formula & system & method & Hf-Cl bond length (bond that breaks during the reaction) [Å] & Hf-Cl Mayer bond order (bond broken by the reaction) & H-N bond length (bond that breaks during the reaction) [Å] & H-N Mayer bond order (bond broken by the reaction) & distance between the Hf and N atoms that become bonded in the reaction [Å] & MBO of the Hf–N bond that forms in the reaction \\
\hline
the reactant complex of the gas-phase protolysis HfCl4 + (CH3)2NNH2 → Hf(CH3N(CH3)NH)Cl3 + HCl & singlet & ωB97X-D3(BJ) & 2.41 & 0.92 & 1.01 & 0.94 & 2.36 & 0.70 \\